Calculated properties

## H interstitial (H_i) near the interface, o-Hf0.5Zr0.5O2(100) on a-SiO2, 2.3 Å into orthorhombic Hf0.5Zr0.5O2 from interface 1, bonded to 1 O in charge state +1 and to 1 Si in charge state -1
r²SCAN results
remark: one site in one model; shallow levels aren't counted; its depth differs with its charge
thermodynamically stable charge state at EF = E_VBM of orthorhombic Hf0.5Zr0.5O2: 1 e
favored charge state at EF = EC of orthorhombic Hf0.5Zr0.5O2: -1 e